Computed values

PbFCl-type NdSF(001)/trigonal CaI₂(0001) heterojunction
functional: r²SCAN+rVV10 with HSE06 band edges
remark: 4f levels left out
valence band offset of NdSF with respect to CaI₂: 0.254 eV
conduction band offset of NdSF with respect to CaI₂: -1.97 eV

orthorhombic Cu₂ZnSiS₄(010)/trigonal Pr₂O₂S(0001) junction
functional: r²SCAN+rVV10
interfacial work of separation: 0.590 J m-2
closest atomic contact across the interface: 1.89 Å
interface dipole potential: 0.856 eV